First-principles data

DFT (r2SCAN) predicts that La₂NiGe₃ (space group #69) has a bulk modulus of 88 GPa. DFT (r2SCAN) gives Ga₆Al (space group #123) a formation energy of 0.12 eV/atom. DFT (r2SCAN) gives CaZr₄O₉ (space group #12) a hole mass (along c) of 2.7 m_e and a hole mass (along b) of 4.0 m_e. DFT (r2SCAN) gives ScBe₃As₃ (space group #148) an electrons per atom (filled shells, Sc 3d) of 1.7, a band centre from the valence band top (filled shells, Sc 3d) of -3.32 eV, an electrons per atom (filled shells, As 4s) of 1.3, a band centre from the valence band top (filled shells, As 4s) of -11.60 eV, an electrons per atom (filled shells, As 4p) of 3.7 and a band centre from the valence band top (filled shells, As 4p) of -3.56 eV. r2SCAN+U+rVV10 shifted to the HSE06 gap predicts that TlAgMnI₄ (space group #82) has an onset of direct absorption at 1 per μm of 3.78 eV, a calculated onset above band gap of 0.21 eV, an onset of direct absorption at 10 per μm of 4.06 eV, a direct absorption at 589 nm of 0.00 per μm and an efficiency of an ideal solar cell 0.5 μm thick by direct absorption of 0.5 %. DFT (r2SCAN) predicts that Ti₂PtAgAl₂ (space group #187) has a states at the Fermi level per eV per atom of its element (Ti 3d) of 0.85, a states at the Fermi level per eV per atom of its element (Pt 5d) of 0.20, a states at the Fermi level per eV per atom of its element (Ag 4d) of 0.074 and a states at the Fermi level per eV per atom of its element (Al 3p) of 0.23. DFT (r2SCAN) predicts that cadmium borohydride (space group #102) has an electron mass (in the ab plane) of 0.39 m_e and an electron mass (along c) of 0.55 m_e. r2SCAN+rVV10 gives (H3O)HSO4 (space group P21/c) a mean Bader charge (H) of 0.68 e, a mean Bader charge (S) of 4.06 e and a mean Bader charge (O) of -1.36 e. DFT (r2SCAN) predicts that NaSi₂P₃ (space group #5) has an electrons per atom (filled shells, Si 3p) of 2.5, an electrons per atom (filled shells, P 3p) of 3.9 and a band centre from the valence band top (filled shells, P 3p) of -2.94 eV. DFT (r2SCAN) predicts that Rb₂TeF₈ (space group #44) has an energy above hull of 0.0 meV/atom, a cohesive energy of 3.45 eV/atom, a density of 4.02 g/cm³ and a formation energy with spin-orbit coupling of -2.464 eV/atom. DFT (r2SCAN) gives Ba2ScTcO6 (space group C2/m) a volume of 14.3 Å³/atom. DFT (r2SCAN) predicts that TaCoB4 (space group P6/mmm) has a volume of 8.1 Å³/atom. r2SCAN+rVV10 gives Rb₂PuSbTe₄ (space group #10) a mean Bader basin volume (Rb) of 30.1 Å³, a mean Bader basin volume (Pu) of 23.6 Å³, a mean Bader basin volume (Sb) of 25.9 Å³ and a mean Bader basin volume (Te) of 48.3 Å³. DFT (r2SCAN) predicts that TbV₄Fe₈ (space group #139) has a shear modulus of 71.2 GPa, a Young's modulus of 182 GPa, a Poisson ratio of 0.27, a density of 7.63 g/cm³, a hydrostatic bulk modulus of 134 GPa and a universal anisotropy index of 0.36. r2SCAN+U predicts that Pa₃PuO₈ (space group #221) has an absorption of a small sphere in water (400 to 700 nm) of 6.8 μm²/μm³ and an absorption of a small sphere in water (700 to 1350 nm) of 13 μm²/μm³. DFT (r2SCAN) predicts that Ni₃ZrS₃ (space group #148) has a states at the Fermi level of 0.23 per eV per atom. DFT (r2SCAN) predicts that yttrium zirconate (space group #12) has a mean Bader charge (Y) of 2.26 e, a mean Bader charge (Zr) of 2.59 e and a mean Bader charge (O) of -1.39 e. DFT (r2SCAN) gives MgVRh₂ (space group #225) an interband ε2 (0.5 eV) of 90, an interband ε2 (0.75 eV) of 50, an interband ε2 (1 eV) of 40, an interband ε2 (1.25 eV) of 33, an interband ε2 (1.5 eV) of 28 and an interband ε2 (2 eV) of 23. DFT (r2SCAN) predicts that FeTh₂Se₅ (space group #15) has a distance to the next valence band of its spin of 0.06 eV. r2SCAN+rVV10 gives BaBe2Cl6 (space group C2/c) a formation energy of -2.09 eV/atom. DFT (r2SCAN) predicts that MgNiCuIn (space group #216) has a volume of 14.9 Å³/atom. hybrid DFT (HSE06) gives BaNp₂F₁₁ (space group #72) a calculated band gap of 0.20 eV. hybrid DFT (HSE06) predicts that Ba3PaV2O9 (space group Cm) has a calculated least direct gap of 2.10 eV and a calculated band gap with spin-orbit coupling of 2.02 eV. DFT (r2SCAN) gives Ba₂ScPd₄Sn₃ (space group #115) a plasma frequency of 3.17 eV, a rms Fermi velocity of 4.32 ×10⁵ m/s, a resistivity times mean free path of 22.3 ×10⁻¹⁶ Ω m², a lowest plasma frequency of 1.70 eV, a highest plasma frequency of 3.69 eV and a resistivity times mean free path along best axis of 16.6 ×10⁻¹⁶ Ω m².